Calculated properties

According to WC, a neutral arsenic antisite on the indium site (AsIn) in a sheet of LuInAsCl (36-atom simulation cell) (remark: doubtful) has an electron affinity (EA) of 3.40 eV.